| Crystal | Symmetry | System | Theory | Remark | Result |
|---|---|---|---|---|---|
| H abstraction from adsorbed SiH3OC(CH3)(CHC(CH3)(O)), giving SiH2OC(CH3)(CHC(CH3)(O))* + H*, on Rh(111) | - | - | harmonic transition-state theory on rev-vdW-DF2 | this method missed its lab check on barriers; a lower, chelated state may have been missed; the path may rise further; the barrier may be far too high, as the path may not begin at the reactant's lowest pose; it probably has a faster way to split; only an estimate, as no saddle converged; a reactant or product has no intact minimum; further bonds break past the saddle | log10 of the forward rate constant in s⁻¹ (200 °C) 2.6; log10 of the forward rate constant in s⁻¹ (300 °C) 4.6; log10 of the forward rate constant in s⁻¹ (400 °C) 6.0 |
| α-cristobalite SiO2(101) with 4.9 single silanols per nm² | - | etch step (*O)2SiF2 + HBr(g) → (*O)SiBrF2 + *OH (HBr breaking the Si-O back bond; once the site has reacted with 1 HF), 1.63 nm² cell | r2SCAN+rVV10 | - | calculated gap of the thin slab with its surface states (before the step) 6.61 eV; calculated gap of the thin slab with its surface states (at the transition state) 5.15 eV; calculated gap of the thin slab with its surface states (with the products adsorbed) 6.29 eV |
| interstitial O in amorphous InGaZnO4 (cooled at 3 K/ps) | - | at a site where it rests at charge 0 as a peroxide ion, with O bonded to Zn at 2.08 Å, Ga at 2.20 Å, Zn at 2.21 Å, and O bonded to Ga at 1.93 Å, In at 2.20 Å, Fermi level at the conduction band minimum, against ½O2 | HISS | a learned potential made the glass; not checked against measurements, and a related check on crystals missed; one site in one model | formation energy (charge 0) 0.64 eV; formation energy (charge -2) -1.48 eV |
| splitting of Ti(NH)Cl3* into TiCl3* + NH* on the mixed nitrogen/titanium-terminated TiN(100) surface | - | - | r2SCAN+rVV10//rev-vdW-DF2 | the same calculation in rev-vdW-DF2 missed its lab check | activation barrier from the adsorbed reactant 2.65 eV |
| the reaction CCHCHCHC* → CHCHCHC* + C* on Ru/Si-terminated CsCl-type RuSi(110) | - | - | RPBE//rev-vdW-DF2 | not checked against measurements | reaction energy (each species adsorbed separately) 1.10 eV |
| Ta at the coincidence interface of Mo(001) with TiN(001) | - | one solute atom per 0.79 nm², matched at 8:9 surface cells, rotated by 45°, TiN strained by -0.7% and -0.7% | RPBE | the same calculation in r2SCAN missed its lab check; an idealized interface, with no sites tried inside the TiN | Rice-Wang change in the work of separation per solute atom (negative if embrittling) (solute on the Mo fracture surface) 0.28 eV |
| LaF3 (0001) | - | ligand transfer F* + Sn(acac)2 → acac* + SnF(acac), which hands acac to a top La atom (originally bonded to 9 F), simulation cell with a 1.33 nm² cross-section parallel to the surface | RPBE//r2SCAN+rVV10 | r2SCAN+rVV10 missed its lab check on barriers; a higher saddle may lie on the way; a lower path may exist; the saddle covers only a later part of the step; the saddle covers only part of the step | reverse barrier (from the adsorbed products) 0.22 eV |
| adsorbate-free Cu(111) | - | surface Cu atom (bonded to H and 9 Cu, and to Si of the adsorbate; 0.1 Å above the adsorbate-free surface's top heavy atom) beside reacted SiHCl3 (split into Cl2HSi (on Cu) and Cl (on Cu)), adsorption density 1.14 nm⁻² | PBEsol ΔSCF on r2SCAN+rVV10 geometries | its lab check passed, but had no case like this; other products may be lower | core-level Cu 2p3/2 binding energy (from the Fermi level, calibrated to one measured line) 933.12 eV; core-level Cu 2p3/2 binding-energy shift (relative to the substrate's own line) 0.31 eV |
| Sc2MgGa2 | P4/mbm | DFT-r2SCAN optimised crystal structure | HSE06 + Boltzmann transport with a constant relaxation time | the same calculation in r2SCAN missed its lab check on Hall coefficients for a constant mean free path | ordinary weak-field Hall coefficient at 295 K (negative if electron-like) (field along a) 2.61 ×10⁻¹⁰ m³/C; ordinary weak-field Hall coefficient at 295 K (negative if electron-like) (field along c) -1.71 ×10⁻¹⁰ m³/C; ordinary weak-field Hall coefficient at 295 K (negative if electron-like) (averaged over directions) 1.17 ×10⁻¹⁰ m³/C |
| bare, unpassivated (110) NiAl | - | C atom (in C5CrO5; bonded to O and Cr; one of 4 alike) of reacted Cr(CO)6 (split into C5CrO5 (on Al and Ni) and CO (on Ni)), adsorption density 1.08 nm⁻² | RPBE ΔSCF on r2SCAN+rVV10 geometries | not checked against measurements; other products may be lower | core-level C 1s binding-energy shift (relative to C bonded to O and Cr in gaseous Cr(CO)6, after adding the adsorbate-free surface's work function) -3.05 eV |
| (2×1) Si(100) with one fluorine atom chemisorbed on each atom of the surface dimers | - | etch step (*O)2(*SiF)SiF + HF(g) → (*O)(*SiF)SiF2 + *OH (HF breaking the Si-O back bond; O inserted in two of its back bonds), computational cell spanning 1.18 nm² in the surface plane | r2SCAN+rVV10 | this method missed its lab check on barriers | activation barrier (from the adsorbed state) 0.83 eV; transition-state energy (relative to the separated reactants) 0.47 eV; reverse barrier 1.09 eV; overall barrier (largest rise from any state to a later one) 0.83 eV |
| hydroxylated α-Al2O3(0001) surface with 15.3 bridging OH groups per nm² | - | Br atom (bonded to Sn; accepting an H bond from O; one of 4 alike) of intact adsorbed SnBr4, adsorption density 0.73 nm⁻² | PBEsol ΔSCF on r2SCAN+rVV10 geometries | its lab check passed, but had no case like this; a bond of the surface opens; less sure, as electrons probably drifted into a level that the hole pulls down | core-level Br 3d5/2 binding energy (from the vacuum level of the adsorbate-free surface, calibrated to one measured line) 73.62 eV |
| clean (-111) face of HfO2 in the monoclinic phase | - | adsorbed product of the step HfCl4 → HfCl3* + Cl*, adsorption density 0.76 nm⁻² | r2SCAN on r2SCAN+rVV10 geometries | the product may have lower forms | shift of the vacuum level by the adsorbate (relative to the adsorbate-free surface) 0.84 eV |
| the reaction NH3* → NH2* + H* on Mo(110) precovered with 12.5 NH per nm² | - | 1.12 nm² cell | rev-vdW-DF2 | this method missed its lab check on clean surfaces' barriers | activation barrier from the adsorbed reactant 1.03 eV; reverse activation barrier from the separately adsorbed products 1.48 eV; energy of the transition state relative to the gas-phase reactant 0.47 eV; energy of the transition state less that on the clean surface, both relative to the gas 0.82 eV |
| amorphous multicomponent oxide with In, Ga and Zn cations in a mole ratio of 1:1:4 | - | O atom (bonded to 1 In and 3 Zn at 1.96 to 2.16 Å), quenched structure 4, no defects | LAK on r2SCAN geometries | such values missed their lab check; a learned potential made the glass | quadrupole coupling C_Q of ¹⁷O -2.05 MHz |
| elementary step HN(CH3)2* + * → N(CH3)2* + H* on Mo3Si(110) with Si termination | - | - | optB88-vdW//rev-vdW-DF2 | the same calculation in rev-vdW-DF2 missed its lab check | activation barrier from the adsorbed reactant 1.21 eV; energy of the transition state relative to the gas-phase reactant -0.05 eV |
| H-covered Ir(111) at a coverage of 23.6 H atoms/nm², starting from the clean surface | - | simulation cell with a 0.76 nm² cross-section parallel to the surface | r2SCAN+rVV10 | this method missed its lab check on level shifts | work function 4.78 eV; change in work function from the unmodified surface -0.87 eV |
| Ti(N(CH3)2) adsorbed on Si-terminated C54-TiSi2(111) | - | - | RPBE//rev-vdW-DF2 | the same calculation in rev-vdW-DF2 missed its lab check | formation energy (against Ti(s), CH4(g), NH3(g) and H2(g)) 1.03 eV |
| P substituting for Si at the (110) twin boundary in MnP-type NiSi | - | substituting for Si 1.9 Å from the boundary plane, one solute atom per 0.68 nm² | r²SCAN | not checked against measurements | segregation energy from a substitutional site in bulk NiSi (negative if bound) -0.04 eV |
| heavily N-doped 4H-SiC (P6_3mc) with 2.08% substitution on the C sublattice (1.0×10²¹ cm⁻³) | - | periodic array of neutral dopants, site beside 4 Si (quasi-cubic), at the undoped r2SCAN lattice, a competing form, moved to the site beside 4 Si (hexagonal), site symmetry 3m | r²SCAN | not checked against measurements | energy relative to the preferred form with site symmetry 3m 0.01 eV; mean nearest-neighbor distance of N 1.913 Å; shortest nearest-neighbor distance of N 1.911 Å; longest nearest-neighbor distance of N 1.917 Å; displacement of N from the lattice site 0.00 Å |
| clean tungsten (110) surface | - | reaction [Cl]* + Hf(NMe2)4 → NMe2* + [Cl]Hf(NMe2)3 (Hf(NMe2)4 = tetrakis(dimethylamido)hafnium) at a full inhibitor layer of trichloro(propyl)silane (bound by Si(nPr)Cl3 → SiC3H7* + 3 Cl*; 1.3 per nm²), cell footprint 1.48 nm² | optB88-vdW//r2SCAN+rVV10 | not checked against measurements | reaction energy (from the separated reactants to the separated products) -0.72 eV |
| an isolated pair of neutral Cr and Ni atoms | - | lowest electronic state found, the interaction energy over the bare nuclei's repulsion | scalar-relativistic r2SCAN | not checked against measurements | screening function (0.6 Å apart) 0.0354; screening function (0.7 Å apart) 0.0226; screening function (0.8 Å apart) 0.0150; screening function (0.9 Å apart) 0.0100; screening function (1 Å apart) 0.00658; screening function (1.1 Å apart) 0.00427 |
| slab model of the orthorhombic Pca21 Hf0.5Zr0.5O2 (001) surface (free-standing, 4 cation layers) | - | polar axis ∥ c, alternating Hf/Zr planes, 2 H2O added per face per 26 Å², +/− faces from as-cut P | r2SCAN+rVV10 | not checked against measurements; the film left that phase as it relaxed, and what it became depends on the search | change from the bulk in the spacing between cation layers 1 and 2 (counted from the polarization's positive face) 8.9 %; change from the bulk in the spacing between cation layers 2 and 3 (counted from the polarization's positive face) -6.4 %; change from the bulk in the spacing between cation layers 3 and 4 (counted from the polarization's positive face) 8.9 % |
| gaseous Rh(cod)Cl | - | cod: 1,5-cyclooctadiene | ωB97X-D3(BJ) | - | dipole moment 5.62 D |